| crystal | symmetry | system | method | remark | defect relaxation volume for q = 0 [Å3] | dE_f/dε for biaxial strain in the (001) plane, tension positive, q = 0 [meV/%] | strain coefficient of the formation energy for uniaxial stress along [100], tension positive, charge state q = 0 [meV/%] |
|---|---|---|---|---|---|---|---|
| wurtzite ZnO | P63mc | H interstitial defect paired with a substitutional Li impurity at the Zn site, in its lowest form at each charge | DD-r2SCAN | not checked against measurements | 1.8 | -7 | -2 |